Task: estimate the AM05 result for Al3Sr3Si2SbO14 in #150 (+1.5% (0001) biaxial strain).
Answer: calculated band gap 4.04 eV

Task: estimate the HSE06 result for Rb2SrCaAsP in Pm (+3% uniaxial strain along [100]).
Answer: calculated band gap 1.82 eV